Calculated properties

Crystal, Space group, Case, Functional, Average transverse strain [%]
HgZn5S5Se, "P3m1, No. 156", "ε_[0001] = -2.4%, uniaxial", HSE, 0.677
Ba2Zn2GeSn, "P-6m2, No. 187", "ε_[0001] = +1.5%, uniaxial", r²SCAN, -0.274